formula, space group, theory, theoretical VBM–CBM gap [eV], experiment
cubic ZrO2, Fm-3m, HSE06@PBE, 5.41, "band gap = 5.8 eV (cubic fluorite, indirect)"
Sn2ZrTiO6, "Amm2, no. 38", GW (G₀W₀@PBE), 2.28, -